DFT results

[HISS] Si on C's site near the interface of nitrided SiO2 on the polar faces of 4H-SiC, 3.8 Å into the 4H-SiC from interface 1, the Si face, (0001), of 4H-SiC against nitrided SiO2, at a site bonded to 4 Si (remark: one site in one model; one charge is only metastable; the same calculation in HSE06 missed its lab check): transition level above valence band of 4H-SiC (+2/+1) = -0.26 eV
[harmonic transition-state theory on optB88-vdW//rev-vdW-DF2] the reaction Ru(dmbd)(CO)3* → Ru(CH3C(CH)C(CH2)CH3)(CO)3* + H* on Ru(10-15) precovered with 5.9 O per nm², 1.69 nm² cell, dmbd: 2,3-dimethylbutadiene (remark: the same calculation in rev-vdW-DF2 missed its lab check on clean surfaces' barriers; the search may have missed a lower arrangement of the layer; may be too fast, as any rise to the separated fragments isn't counted): log10 of the forward rate constant in s⁻¹ (200 °C) = 0.1, log10 of the forward rate constant in s⁻¹ (300 °C) = 2.5, log10 of the forward rate constant in s⁻¹ (400 °C) = 4.1, log10 of the reaction probability per collision from the gas (300 °C, if the layer doesn't block it) = 0.0
[r²SCAN + T-matrix and Boltzmann transport] Ge (germanium), Co at an interstitial site (Co_{i}), charge state +1, 2 unpaired electrons, free-carrier scattering neglected, defect concentration 1 × 10²⁰ cm⁻³ (remark: this method missed its lab check on dopants that give free carriers; leaves out scattering by the defect's spin or reorientation): lattice thermal conductivity at 300 K (with only the defect's force-constant change, as if it had no mass) = 52.7 W/(m K)
[DFT-r2SCAN] amorphous In-Ga-Zn-O (In:Ga:Zn = 2:3:1), O atom (neighbours Ga at 1.91 Å (which has 3 O), Ga at 1.99 Å (5 O), Zn at 2.02 Å (4 O), In at 2.29 Å (5 O); 2.67 Å from the defect) at an O vacancy holding one H (charge -1; as H on metal; the missing O was bonded to 2 In, 1 Ga and 1 Zn; nearest metals In at 2.1 Å, Zn at 2.1 Å, Ga at 2.3 Å, In at 2.9 Å and Ga at 3.4 Å) (remark: such values missed their lab check; a learned potential made the glass; it may ionize in a larger cell; metals trap two of the electrons, and in HSE06 such forms are almost never as stable as charge +1): quadrupole coupling C_Q of ¹⁷O = -3.25 MHz, field-gradient asymmetry η = 0.54
[HISS] Ge dangling bond (backed by two Si and one Ge) with added OH near the interface of SiO2 on relaxed Si0.5Ge0.5(001), 0.5 Å from interface 2 on the Si0.5Ge0.5 side (remark: one site in one model; shallow levels aren't counted; a lower structure may be missing): stable charge across the gap of Si0.5Ge0.5 = 0.00 e
[ωB97M-V/SMD//B3LYP-D4] MoO2(OH)–OMoO2OH + H2O (aqueous Mo–O cleavage, MoO3 cluster model), +6 explicit H2O, pure H2O, hydrolysis (remark: this method missed its lab check; the change with temperature is unreliable; the metal has fewer neighbors than in many solids, so may react far more easily than its film; the metal may hold too few waters; ωB97M-V's barriers on metals are below measured ones; forms with a further bridge, which can be much lower, were left out): Gibbs energy barrier at 80 °C (largest rise from the reactants or any minimum reached first) = 49.9 kJ/mol, log10 of the Eyring rate per bond in s⁻¹ (80 °C, in pure water) = 5.5, Gibbs energy barrier at 160 °C (largest rise from the reactants or any minimum reached first) = 51.8 kJ/mol, log10 of the Eyring rate per bond in s⁻¹ (160 °C, in pure water) = 6.7
[DFT-HSE06] threefold-coordinated C with one dangling bond and three C neighbours, near the SiO2/diamond(111) interface, 0.7 Å into the diamond from interface 1, total charge 0, reaction: C• + H2O → C-OH + H (remark: one path at one site in one model; not checked against measurements): energy of the initial state relative to the neutral dangling bond alone and H2O in the gas = 0.00 eV, energy of the transition state relative to the neutral dangling bond alone and H2O in the gas = 3.30 eV, energy of the final state relative to the neutral dangling bond alone and H2O in the gas = 2.47 eV
[PBEsol ΔSCF on r²SCAN+rVV10 geometries] β-Si3N4(0001) with 6.0 NH2 and 6.0 NH per nm², surface N atom (bonded to H and Si, and to Sb of the adsorbate; accepting an H bond from N, donating an H bond to N; level with the adsorbate-free surface's top heavy atom) beside the adsorbed product of the step N-H* + Sb(OEt)3 → N-Sb(OEt)2* + EtOH, coverage 0.67 per nm² (remark: its lab check passed, but had no case like this; the product may have lower forms; less sure, as electrons probably drifted into a level that the hole pulls down): core-level N 1s binding energy (from the vacuum level of the adsorbate-free surface, calibrated to one measured line) = 401.36 eV, core-level N 1s binding-energy shift (relative to the substrate's own line) = 0.81 eV
[r²SCAN ΔSCF on r²SCAN+rVV10 geometries] hydroxylated α-Al2O3(0001) termination with 15.3 μ-OH/nm², O atom (in C4H10AlO4; bonded to H and O; accepting an H bond from O, donating an H bond to O) of the adsorbed product of the step O-AlMe(OiPr)* + O3 → O-AlMe(OCMe2-OOOH)* (earlier: AlMe2(OiPr) monomer binds at O-H and loses Me as CH4), at a coverage of 0.73/nm² (remark: not checked against measurements; the product may have lower forms; less sure, as electrons probably drifted into a level that the hole pulls down): core-level O 1s binding-energy shift (relative to O bonded to O in gaseous O3) = -4.27 eV, final-state (screening) part of the O 1s shift (relative to O bonded to O in gaseous O3) = -1.64 eV
[harmonic transition-state theory on RPBE//rev-vdW-DF2] reaction Si3H8* → SiH3SiH2SiH2* + H* on Si-terminated IrSi(011) (axes b < a < c) precovered with 4.4 PF3 per nm², A = 1.57 nm² (remark: the reactant is unbound in this method, so this means little): log10 of the forward rate constant in s⁻¹ (200 °C) = -9.8, log10 of the forward rate constant in s⁻¹ (300 °C) = -6.3, log10 of the forward rate constant in s⁻¹ (400 °C) = -3.7
[rev-vdW-DF2] GaS monolayer on a polar CuBiP2S6 monolayer, √3×√3/1×1 supercell, twist angle 30°, polar layer strained to match, its polarization pointing toward GaS, which is on its Cu side (remark: not checked against measurements; this method probably binds layers somewhat too strongly): interlayer binding energy = 16.97 meV/Å²
[DFT-HSE06] ZnSe (zinc selenide), B incorporated on the Se sublattice (BSe), -1 charge state with 2 unpaired e⁻ (remark: its small supercell probably lowers the symmetry; from a small supercell, whose images affect the defect strongly): on-site force constant of B (softest direction) = 5.6 eV/Å², on-site force constant of B (intermediate direction) = 5.6 eV/Å², on-site force constant of B (stiffest direction) = 12.7 eV/Å²